4H-SiC, chromium interstitial, at the chemical-potential limit giving the lowest formation energy, Δμ(Cr) = -0.01 eV (elemental reference); r²SCAN with HSE06 band edges (remark: a lower state may be missing; an unsure finite-size correction; not checked against measurements); formation energy with Fermi level at valence band top (charge +3) 2.17 eV